DFT results

DFT-PBEsol run on MgRuSn2O6 (space group C2/m) finished: electronic DOS in a window of about ±0.2 eV centered on the Fermi energy = 0.342 states/eV per atom, spin polarisation of the electronic states near the Fermi level = -56.92 %, Voigt–Reuss–Hill shear modulus = 49.75 GPa, modulus of elasticity (Hill average) = 133.1 GPa, largest atomic spin magnetic moment = 0.395 μB, Poisson's ratio from the Hill-averaged bulk and shear moduli = 0.337
DFT-HSE06 run on TiPtAl (space group P6₃/mmc) finished: electronic DOS in a window of about ±0.2 eV centered on the Fermi energy = 0.484 states/eV per atom
HISS run on BaMgAlSn₂ (space group I-4m2), +0.75% shear deformation between [001] and [100] finished: electronic DOS in a window of about ±0.2 eV centered on the Fermi energy = 0.387 states/eV per atom, E_strain = 0.109 meV/atom, shear stress = 0.155 GPa
DFT-PBEsol run on WZnAl2 (space group I-4m2), +2% biaxial strain in the (001) plane finished: electronic DOS in a window of about ±0.2 eV centered on the Fermi energy = 0.143 states/eV per atom, E_strain = 12.57 meV/atom, half-trace of the in-plane stress tensor (compression negative) = 6.707 GPa
HSE12s run on Mo₃Ag (space group P2/m) finished: electronic DOS in a window of about ±0.2 eV centered on the Fermi energy = 0.481 states/eV per atom, average Fermi velocity = 5.079 10⁵ m/s
DFT (LDA) run on Zr₂SSeTe₂ (space group P3m1), (0001) biaxial strain, ε = -1% finished: electronic DOS in a window of about ±0.2 eV centered on the Fermi energy = 0.278 states/eV per atom, E_strain = 1.859 meV/atom, half-trace of the in-plane stress tensor (compression negative) = -1.072 GPa
rVV10 run on SnSe (space group Fmm2), at 1 GPa finished: electronic DOS in a window of about ±0.2 eV centered on the Fermi energy = 0.107 states/eV per atom
DFT-HSE06 run on Hf₂MoCu (space group Fm-3m), with the lattice vectors of Hf₂MoPd finished: electronic DOS in a window of about ±0.2 eV centered on the Fermi energy = 0.548 states/eV per atom, average Fermi velocity = 5.083 10⁵ m/s
LAK run on MoGeSi (space group P4/mmm) finished: electronic DOS in a window of about ±0.2 eV centered on the Fermi energy = 0.079 states/eV per atom
DFT-HSE06 run on Cu₅ZnAl₂ (space group Cmmm) finished: electronic DOS in a window of about ±0.2 eV centered on the Fermi energy = 0.179 states/eV per atom
DFT-HSE06 run on AgCuAl₆ (space group Cmmm) (remark: doubtful: the k-mesh, or the interpolation on it, may be too coarse) finished: electronic DOS in a window of about ±0.2 eV centered on the Fermi energy = 0.299 states/eV per atom
DFT-PBEsol run on CoGe2 (space group C2/m) finished: electronic DOS in a window of about ±0.2 eV centered on the Fermi energy = 0.471 states/eV per atom, ħω_p (directional average) = 3.655 eV, direction-averaged resistivity scaling figure of merit (ρ_0λ) = 15.85 10⁻¹⁶ Ω m², energy difference ΔE with respect to the I4/mcm phase = 17.97 meV/atom